DFT results

1. Ba2 Br5 P1 Sr2 (Immm): vdW-DF-cx (remark: doubtful: it includes the strain energy of another functional's geometry) energy of mixing from Sr4PBr5 and Ba4PBr5 in the C2/m structure -17.28 meV/atom